r²SCAN predicts that a freestanding 0.61-nm-thick (100)-oriented thin film of cubic Al3Sc (space group Pm-3m) (3 atomic layers, both faces Al-terminated, with 6 Cl atoms/nm² adsorbed in an ordered layer on the top face) has a DOS at E_F per conductor atom of 0.424 states/(eV atom).